Simulation summary

We ran HSE06 on a Si dangling bond back-bonded to three O atoms near the Si(001)/SiO2 interface, model 2 (2.6 Å into the amorphous SiO2 from interface 1, Fermi level at the VBM of Si, against H2 molecules) (remark: one site in one model; not checked against measurements) and found that its formation energy of the charge state 0 defect from the hydrogen-passivated site is 1.98 eV and its formation energy of the charge state -1 defect from the hydrogen-passivated site is 3.48 eV.